DFT results

Zr2Pd9In (#123) was studied in r²SCAN, where its nearest neighbours (Zr–Pd) equals 2.78 Å, its nearest neighbours (Pd–Pd) equals 2.81 Å and its nearest neighbours (Pd–In) equals 2.83 Å.

Within r²SCAN+rVV10, (NH4)2CdNi(SCN)6 (P21/c) is found to have an electrons per atom (filled shells, Cd 4d) of 10, a band centre from the valence band top (filled shells, Cd 4d) of -7.70 eV, an electrons per atom (filled shells, Ni 3d) of 8.2, a band centre from the valence band top (filled shells, Ni 3d) of -1.78 eV, an electrons per atom (filled shells, C 2p) of 2.2 and a band centre from the valence band top (filled shells, C 2p) of -4.16 eV.

Ba4SrTe5 (#139) was studied in HSE, where its computed least direct gap equals 2.33 eV, its computed band gap with spin-orbit coupling equals 1.99 eV and its computed least direct gap with spin-orbit coupling equals 2.03 eV.

C24H20O4PRe (#82) was studied in r²SCAN+rVV10, where its energy above hull equals 208 meV/atom, its cohesive energy equals 5.26 eV/atom, its density equals 1.91 g/cm³ and its formation energy with spin-orbit coupling equals -0.165 eV/atom.

IrF3 (Fd-3m) was studied in r²SCAN, where its elastic constant (C11) equals 67.9 GPa, its elastic constant (C12) equals 24.5 GPa and its elastic constant (C44) equals 27.0 GPa.

SrCrO4 (#14) was studied in r²SCAN, where its electrons per atom (filled shells, Cr 3d) equals 3.9, its band centre from the valence band top (filled shells, Cr 3d) equals -3.56 eV, its electrons per atom (filled shells, O 2p) equals 4.8 and its band centre from the valence band top (filled shells, O 2p) equals -1.94 eV.

Within r²SCAN, La6Ru2Ga (C2/m) is found to have a volume of 28 Å³ per atom.

Ba2Mg16Zn (R3m) was studied in r²SCAN, where its mean Bader charge (Ba) equals 1.06 e, its mean Bader charge (Mg) equals 0.03 e and its mean Bader charge (Zn) equals -1.57 e.

Within r²SCAN+U shifted to the HSE06 gap, SrNi2Fe(PO4)3 (#74) is found to have an onset of direct absorption at 1 per μm of 3.48 eV, a computed onset above band gap of 0.05 eV, an onset of direct absorption at 10 per μm of 3.72 eV, a direct absorption at 589 nm of 0.00 per μm and an efficiency of an ideal solar cell 0.5 μm thick by direct absorption of 1.3 %.

CaLaCuAu (#216) was studied in r²SCAN, where its states at Fermi level with spin-orbit coupling equals 0.66 per eV per atom.

BaSrAu2Bi2 (#164) was studied in r²SCAN+rVV10, where its electrons per atom (filled shells, Ba 5p) equals 6.0, its band centre from the Fermi level (filled shells, Ba 5p) equals -14.26 eV, its electrons per atom (filled shells, Au 5d) equals 9.8, its band centre from the Fermi level (filled shells, Au 5d) equals -4.83 eV, its electrons per atom (filled shells, Bi 6s) equals 1.8 and its band centre from the Fermi level (filled shells, Bi 6s) equals -11.35 eV.

Within r²SCAN, Ca2Ir2Zn3Al (#8) is found to have an electrons per atom (filled shells, Ir 5d) of 8.7, a band centre from the Fermi level (filled shells, Ir 5d) of -2.45 eV, an electrons per atom (filled shells, Zn 3d) of 10, a band centre from the Fermi level (filled shells, Zn 3d) of -7.24 eV, an electrons per atom (filled shells, Al 3p) of 2.5 and a band centre from the Fermi level (filled shells, Al 3p) of -3.22 eV.

Within r²SCAN, YbC6 (#194) is found to have a bulk modulus of 178 GPa.

ZrCuAuIn (#216) was studied in r²SCAN, where its plasma frequency equals 5.15 eV, its rms Fermi velocity equals 7.57 ×10⁵ m/s and its resistivity times mean free path equals 14.1 ×10⁻¹⁶ Ω m².

Ru2RhPt (#99) was studied in r²SCAN, where its computed band gap equals 0.0 eV.

KNiPuSe3 (P21/m) was studied in r²SCAN+rVV10, where its largest spin moment within a sphere equals 4.51 μB.